First-principles data

[evGW0@r2SCAN] monoclinic ordered Au2Sn0.5Si0.5S3 (space group Cm): calculated band gap = 2.4 eV